Computed values

P21/c HfO2(11-1) on P21/c ZrO2(11-1)
functional: r2SCAN+rVV10
work per unit area to separate the interface into two free surfaces: 2.90 J/m2
shortest interatomic distance across the interface: 2.04 Å
dipole potential step across the interface: 0.0950 eV

W9Nb in P4/mmm
functional: r2SCAN meta-GGA
formation energy: -0.02 eV atom⁻¹

I4/mmm Bi2O2Se(101) on I4/mmm Bi2O2Te(101)
functional: r2SCAN+rVV10 with HSE06 band edges
VBM of Bi2O2Se relative to Bi2O2Te: -0.785 eV
CBM of Bi2O2Se relative to Bi2O2Te: -0.0380 eV

RuB2(100)/Y2SiO5(11-1) interface
functional: r2SCAN+rVV10
shortest interatomic distance across the interface: 1.40 Å
dipole potential step across the interface: 2.50 eV

AlBeCuSi2S7 in P3_1
functional: r2SCAN meta-GGA
cell volume per atom: 21.3 Å3/atom

LiBr(100)/AgCl(100) heterojunction
functional: r2SCAN+rVV10 with HSE06 band edges
VBM of LiBr relative to AgCl: -0.542 eV
CBM of LiBr relative to AgCl: 3.23 eV

F-43m AlP(110) on I-42d CdGeAs2(100)
functional: r2SCAN+rVV10 with HSE06 band edges
VBM of AlP relative to CdGeAs2: -1.18 eV
CBM of AlP relative to CdGeAs2: 0.633 eV

Be3Hf on an a-ZrO2 substrate
functional: r2SCAN with HSE06 band edges
remark: a learned potential made the glass; doubtful
φ_Bp: 4.24 eV